{"compound": "Cr4ZnN3", "space_group": "Cmcm, orthorhombic", "method": "r2SCAN", "ΔHf [eV per atom]": -0.6}
{"compound": "Pt2TeSe4", "space_group": "Fd-3m, cubic", "method": "r2SCAN+rVV10", "ΔHf [eV per atom]": -0.1}
{"compound": "Sc2GeS5", "space_group": "Cmmm, orthorhombic", "method": "r2SCAN+rVV10", "ΔHf [eV per atom]": -1.5}
{"compound": "chromium(II) fluoride", "space_group": "P21/c, monoclinic", "method": "r2SCAN+U", "ΔHf [eV per atom]": -2.7, "expt.": "formation enthalpy -186.3 kcal/mol (298 K)"}
{"compound": "CdMgAs8", "space_group": "P-1, triclinic", "method": "r2SCAN+rVV10", "ΔHf [eV per atom]": -0.2}
{"compound": "Ta3Si", "space_group": "Pnma, orthorhombic", "method": "r2SCAN", "ΔHf [eV per atom]": -0.5, "expt.": "Ta3Si (P42/n): formation enthalpy -154 kJ/mol (298 K)"}
{"compound": "TaMg4N4", "space_group": "C2/m, monoclinic", "method": "r2SCAN", "ΔHf [eV per atom]": -1.0}
{"compound": "In2B3", "space_group": "P21/c, monoclinic", "method": "r2SCAN", "ΔHf [eV per atom]": 0.1}